First-principles data

non-crystalline HfO2 carrying 6.7 fluorine atoms per nm² of surface, Cl atom (bonded to Si, and to Hf of the surface) of intact adsorbed SiCl4, coverage 0.84 per nm²
functional: PBEsol ΔSCF on r²SCAN+rVV10 geometries
remark: its lab check passed, but had no case like this; one small patch, and a learned potential made the glass; the surface is metastable, as it has a lower form; at best metastable, as a reacted form is lower
core-level Cl 2p3/2 binding energy (from the vacuum level of the adsorbate-free surface, calibrated to one measured line): 206.54 eV

Ir(111) with one fcc-bound O atom per four top-layer Ir atoms (2×2 periodicity), Cl atom (bonded to Ga; one of 2 alike) of intact adsorbed GaCl3, coverage 0.98 per nm²
functional: r²SCAN ΔSCF on r²SCAN+rVV10 geometries
remark: its lab check passed, but had no case like this; at best metastable, as a reacted form is lower
core-level Cl 2p3/2 binding energy (from the Fermi level, calibrated to one measured line): 198.42 eV